3.0 HCl/nm² adsorbed on hydroxylated monoclinic ZrO2(-111) with an initial bridging-OH coverage of 4.5 nm⁻², 1.33 nm² supercell
functional: r2SCAN+rVV10
remark: a rebuilt layer, which a real surface needn't reach
q_Cl from Bader charge analysis, averaged over added Cl with 1 Zr in the first coordination shell: -0.73 e
⟨d(Cl–Zr)⟩ for added Cl bonded to 1 Zr: 2.627 Å

Ge(111), with one H on each top Ge atom, after replacing 0.8 H per nm² by F, 1.25 nm² cell
functional: r2SCAN+rVV10
q_F from Bader charge analysis, averaged over added F with 1 Ge in the first coordination shell: -0.73 e
⟨d(F–Ge)⟩ for added F bonded to 1 Ge: 1.767 Å